C32H26N2 in P-1 was studied in r2SCAN+rVV10, where its NN C–H separation equals 1.08 angstrom, its NN C–N separation equals 1.30 angstrom and its NN C–C separation equals 1.38 angstrom.